crystal  symmetry  case  method  result
Pd6Se  R-3m  on the lattice of Pd6Te  DFT (PBEsol)  589 nm reflectivity 63.42 %; refractive index n (λ = 589 nm) 2.594; k at 589 nm 3.930; refractive index n (λ = 193 nm) 1.290; k at 193 nm 1.739
full-Heusler MnCo2Ge  -  -0.8% biaxial strain in the (001) plane  DFT (PBEsol)  589 nm reflectivity 58.68 %; refractive index n (λ = 589 nm) 4.699; k at 589 nm 3.607; refractive index n (λ = 193 nm) 1.900; k at 193 nm 1.755
Lu3ScSb4  Pm-3m  -  DFT (PBEsol)  589 nm reflectivity 44.56 %; refractive index n (λ = 589 nm) 3.602; refractive index n (λ = 193 nm) 1.529; k at 193 nm 2.122
ZrPd5Ag2  I4/mmm  -  r2SCAN meta-GGA  589 nm reflectivity 59.33 %; refractive index n (λ = 589 nm) 4.054; k at 589 nm 3.785; k at 193 nm 1.790
MoZr2TiN2  Amm2  -  mBEEF  589 nm reflectivity 52.87 %; refractive index n (λ = 589 nm) 3.303; k at 589 nm 3.084; refractive index n (λ = 193 nm) 1.813; k at 193 nm 2.261
Zr2WSi2  P4/mbm  +2.4% biaxial strain in the (001) plane, other dimensions held  LAK  589 nm reflectivity 49.86 %; refractive index n (λ = 589 nm) 3.396; k at 589 nm 2.787; refractive index n (λ = 193 nm) 2.322; k at 193 nm 2.356
AuCu3  Pmm2  -  WC  589 nm reflectivity 68.09 %; refractive index n (λ = 589 nm) 1.633; k at 589 nm 3.680; refractive index n (λ = 193 nm) 1.288; k at 193 nm 1.414
ordered Hg0.5Mg0.5S0.75Te0.25  P4mm  -  r2SCAN meta-GGA  589 nm reflectivity 28.82 %; refractive index n (λ = 589 nm) 2.866; k at 589 nm 1.077; refractive index n (λ = 193 nm) 2.162; k at 193 nm 1.619